Within PBEsol, AsSO3F [P21/m, #11] is found to have a mean As-site bond distance (CN = 7) of 2.397 angstrom.

Within HSE06, barium strontium arsenide (BaSr2As2) [P-3m1, #164] is found to have a mean As-site bond distance (CN = 7) of 3.305 angstrom.